DFT results

DFT-HSE06 predicts that Ag2CdGeCl6 (space group R3) has a calculated band gap E_g of 3.63 eV.

DFT-PBEsol gives CaSiN2 (space group I-42d) a calculated band gap E_g of 3.96 eV. When CaSiN2 (orthorhombic, Pbca) is measured, the optical gap is 4.16 eV (powder, diffuse reflection spectrum).

mBJ gives ZnAsS3 (space group C2/m) (+1% biaxial strain in the (001) plane) a calculated band gap E_g of 2.54 eV.

DFT-r2SCAN predicts that NiPtCo (space group Imm2) has a calculated band gap E_g of 0.00 eV.

r2SCAN0 predicts that HgZn2PI3 (space group Pm) (lattice fixed to that of Zn2HgAsI3) has a calculated band gap E_g of 3.42 eV.

DFT-HSE06 gives BaCuNiGa (space group R3m) a calculated band gap E_g of 0.00 eV.

DD-RSH-CAM predicts that AlSb (space group F-43m) (at 3 GPa) has a calculated band gap E_g of 1.64 eV. When AlSb (sphalerite, F-43m) at ambient pressure is measured, the band gap is 1.6 eV (298 K).

DFT (LDA) gives Al2InP3 (space group I-4m2) (at 2 gigapascals) a calculated band gap E_g of 1.41 eV.

DFT-HSE06 predicts that Ca2SrBaO2Te2 (space group P3m1) ((0001) in-plane biaxial strain of +2.4%) has a calculated band gap E_g of 3.04 eV.

DFT-HSE06 gives YCuSrSe3 (space group P21/m) (lattice fixed to that of SrCuBiSe3) a calculated band gap E_g of 1.62 eV.

r2SCAN0 gives MgCdGe2As4 (space group I-4) a calculated band gap E_g of 1.88 eV.

DFT-r2SCAN predicts that AgPt (space group P63/mmc) has a calculated band gap E_g of 0.00 eV.

DFT-HSE06 predicts that AlLiS2 (space group I-42d) has a calculated band gap E_g of 4.59 eV.

DFT-HSE06 predicts that Sn3BaTe4 (space group Cmmm) has a calculated band gap E_g of 0.68 eV.

DFT-HSE06 predicts that Zn3Si2GeP6 (space group C2) has a calculated band gap E_g of 1.35 eV.

DD-r2SCANH predicts that WCaO4 (space group I41/a) has a calculated band gap E_g of 6.71 eV.